crystal	space group	system	functional	remark	result
RuPtS4	Cmmm	-	LDA	-	computed band gap 0.00 eV
Pb2RuTaO6	P4/mmm, no. 123	-	PBEsol	-	mass density 10.32 g/cc; nearest-neighbor distance averaged over all atoms 2.121 Å; cell length a 4.003 Å; c 7.957 Å; mean distance between the lead site and the 12 closest atoms 2.832 Å
Mg3Zn2O5	R-3m, no. 166	uniaxial strain ∥ [0001]: +3%	r2SCAN+D3(BJ)	-	cell volume per atom 9.5 A^3/atom
W3Re	Pm-3n, no. 223	biaxial ε∥ = -3%, (001) plane	SevenNet-l3i5 (machine-learned potential)	-	cell volume per atom 15.5 A^3/atom
Fe3Co2Mn	P-3m1	-	WC	-	magnetization M 2.06 μB per atom
Pb3ZrSn2O9	Cmmm	-	PBEsol	doubtful	mh* (harmonic average over directions) 1.741 mₑ
Al2AsP	P-4m2	-	PBE+D3(BJ)	-	cell volume per atom 21.5 A^3/atom
HfMo2N3	P63/mmc, no. 194	-	WC	-	density of states N(E) averaged over approximately EF ± 0.4 eV 0.332 states/eV per atom
GeO2	Pa-3	at 6 GPa	PBEsol	-	frequency of the lowest Γ-point optical mode (negative values denote imaginary frequencies) 180.8 1/cm
Ta3Al5	Pmmm, no. 47	-	LDA	-	density of states N(E) averaged over approximately EF ± 0.2 eV 0.503 states/eV per atom
TaMo	Cmmm, no. 65	-	PBE	-	density of states N(E) averaged over approximately EF ± 0.2 eV 0.733 states/eV per atom; average electron speed at the Fermi level 6.397 10⁵ m/s
Ti3Ta2Nb3C4	P3m1, no. 156	(0001) plane strained biaxially by +3.6%, remaining dimensions unchanged	vdW-DF2	-	density of states N(E) averaged over approximately EF ± 0.4 eV 0.788 states/eV per atom